As substituting for Ga near the interface of Al2O3 with the cation-terminated In0.5Ga0.5As(001) surface (0.6 Å below interface 1 on the In0.5Ga0.5As side, top Al2O3/cation-terminated In0.5Ga0.5As(001) interface) was studied in TASK (remark: one site in one model; a metastable level in HSE06; the same calculation in HSE06 missed its lab check), where its ε(+2/+1) − E_VBM, In0.5Ga0.5As equals 0.34 eV.